Computed values

With harmonic transition-state theory on RPBE//rev-vdW-DF2, we obtain for the reaction SiH3F* → SiH2F* + H* on Ir(211) (remark: it probably has a faster way to split; no saddle was found on the path; the reactant is unbound in this method, so this means little) a log10 k_fwd (s⁻¹) at 200 °C of 12.7, a log10 k_fwd (s⁻¹) at 300 °C of 12.8 and a log10 k_fwd (s⁻¹) at 400 °C of 12.9.
Calculations on MoO(CH₂CHCH₂)* → MoO* + CH₂CHCH₂* on Mo(110) with harmonic transition-state theory on optB88-vdW//rev-vdW-DF2 (remark: the same calculation in rev-vdW-DF2 missed its lab check on barriers; no saddle, as the path falls straight to the products) yield a log10 k_fwd (s⁻¹) at 200 °C of -0.2, a log10 k_fwd (s⁻¹) at 300 °C of 2.0, a log10 k_fwd (s⁻¹) at 400 °C of 3.5 and a log10 of the reverse rate constant in s⁻¹ at 300 °C, per site at unit coverages of 5.6.